Simulation summary

[r2SCAN] CsCl-type CaTl in Pm-3m: states at the Fermi level = 0.45 per eV per atom
[r2SCAN+rVV10] tetragonal Ca2GaBi4 in I4/mmm: states at the Fermi level = 0.34 per eV per atom
[r2SCAN] monoclinic Sc2Co4Ga3 in C2/m: states at the Fermi level = 0.29 per eV per atom
[r2SCAN] CaTi2N3 in Immm: states at the Fermi level = 0.42 per eV per atom